* Ti<sub>2</sub>CoPdCu<sub>2</sub>Al<sub>2</sub> (P-4m2, no. 115): r2SCAN+SOC magnetic anisotropy constant 0.011 MJ/m³, magnetic anisotropy energy 0.0075 meV per magnetic atom
* Sc<sub>3</sub>Pt<sub>4</sub>Si<sub>4</sub> (Immm, no. 71): r2SCAN meta-GGA field gradient Vzz (Pt) -15.1 ×10²¹ V/m², field gradient's asymmetry (Pt) 0.02
* hcp yttrium: vdW-DF3-opt2 elastic constant C66 25.7 GPa [expt.: C66 = 24.7 GPa]
* Ca<sub>2</sub>Mg<sub>2</sub>As<sub>2</sub>O (I4/mmm, no. 139): HSE06+SOC undoped Seebeck coefficient (c, 900 K) -182 μV/K
* Cd<sub>2</sub>AsCl<sub>2</sub> (P2<sub>1</sub>/c, no. 14), V<sub>Cl</sub>, site 4e, (x, y, z) = (0.42, 0.2, 0.92), μ limit with the lowest defect E<sub>form</sub>: r2SCAN+rVV10 with HSE06 band edges formation energy with Fermi level at valence band top (charge -2) 3.91 eV, formation energy with Fermi level at valence band top (charge -3) 5.40 eV
* SrGa<sub>2</sub>O<sub>4</sub> (strontium gallate) (P2<sub>1</sub>/c, no. 14), Cl<sub>O</sub>, site 4e, (x, y, z) = (0.15, 0.24, 0.08), μ limit with the lowest defect E<sub>form</sub>: r2SCAN with HSE06 band edges formation energy with Fermi level in mid gap 0.69 eV
* ZnS<sub>2</sub>O<sub>7</sub> (zinc disulfate) (P-1, no. 2), temperature: 300 K: r2SCAN meta-GGA lattice thermal conductivity 2.0 W/(m K), isotopically pure lattice thermal conductivity 2.0 W/(m K), lattice thermal conductivity in 100 nm grains 1.7 W/(m K), lattice thermal diffusivity 0.98 mm²/s, heat capacity weighted anharmonic linewidth percent of frequency 2.8
* SrAuIn<sub>2</sub> (Cmcm, no. 63): r2SCAN meta-GGA quadrupole coupling size (Au) 87.9 MHz, highest NQR line (Au) 44.1 MHz
* HfTi2AgN (P4/mmm): r2SCAN meta-GGA Neel temperature 95 K, mean field temperature 122 K, Curie Weiss temperature 43 K, fastest magnon speed 32 km/s
* K<sub>6</sub>AuI<sub>5</sub> (C2/m, no. 12): r2SCAN+rVV10 field gradient Vzz (Au) 0.127 ×10²¹ V/m², field gradient's asymmetry (Au) 0.97, quadrupole coupling size (Au) 1.68 MHz, highest NQR line (Au) 0.960 MHz
* YVO4 (I41/amd), on the r2SCAN structure: G0W0 from HSE06 calculated least direct gap 5.30 eV [expt.: band gap = 3.8 eV]
* HgMnCl<sub>4</sub> (R-3m, no. 166): r2SCAN+SOC orbital moments (spins along c, Mn) 0.005 μB, orbital moments (spins along a, Mn) 0.004 μB
* amorphous HfO2, Cu on Hf's site, mean over sites, Fermi level at the valence band's top, against fcc Cu and hcp Hf: r2SCAN meta-GGA (remark: the same calculation in HSE06 failed its lab check; a learned potential made the glass) formation energy (charge -1) 11.49 eV, formation energy (charge -2) 12.74 eV, formation energy (charge -3) 15.51 eV
* ZnBeSe<sub>2</sub> (Cm, no. 8): r2SCAN meta-GGA rms displacement along one axis at 0 K (Zn) 0.047 Å, rms displacement along one axis at 0 K (Be) 0.069 Å, rms displacement along one axis at 0 K (Se) 0.040 Å
* NaPO3 (P-1), N on O's site, site 2i at 0.13 0.91 0.24, in the growth that favours it most: r2SCAN with HSE06 band edges (remark: further charges may be stable) formation energy with Fermi level in mid gap 1.24 eV
* BaDy<sub>2</sub>PdO<sub>5</sub> (P4/mbm, no. 127), p-type transport: HSE06 hybrid DFT highest power factor over relaxation time (300 K) 31 ×10¹⁰ W/(m K² s), highest power factor over relaxation time (600 K) 56 ×10¹⁰ W/(m K² s), highest power factor over relaxation time (900 K) 64 ×10¹⁰ W/(m K² s)
* AgIrF5 (C2/c): r2SCAN meta-GGA field gradient Vzz (Ir) -14.2 ×10²¹ V/m², field gradient's asymmetry (Ir) 0.79, quadrupole coupling size (Ir) 279 MHz, highest NQR line (Ir) 153 MHz
* TiVIn<sub>2</sub> (P4/mmm, no. 123): r2SCAN meta-GGA fastest magnon speed 190 km/s
* Cu<sub>5</sub>Au<sub>2</sub>Si (I4/mmm, no. 139), 197Au Mössbauer spectrum: r2SCAN meta-GGA quadrupole splitting (Au) 0.32 mm/s, field gradient Vzz (Au) 3.05 ×10²¹ V/m², field gradient's asymmetry (Au) 0.00
* wurtzite-type BeO (11−20)/In (101) interface: r2SCAN+rVV10 spacing 3.14 Å
* K3Na2IrO6 (C2/m): r2SCAN meta-GGA quadrupole coupling size (Ir) 115 MHz, highest NQR line (Ir) 62.8 MHz
* Nb<sub>14</sub>WFe (P4/mmm, no. 123): r2SCAN meta-GGA Curie temperature 253 K, mean field temperature 314 K, Curie Weiss temperature 314 K, magnon bandwidth 139 meV
* bertrandite (Be<sub>4</sub>Si<sub>2</sub>O<sub>7</sub>(OH)<sub>2</sub>): r2SCAN meta-GGA (remark: signs depend on the cell's orientation) second-harmonic coefficient (d33) -0.16 pm/V
* Fe<sub>8</sub>Co<sub>2</sub>Ga (C2/m, no. 12): r2SCAN+SOC magnetic anisotropy constant 0.068 MJ/m³, magnetic anisotropy energy 0.0055 meV per magnetic atom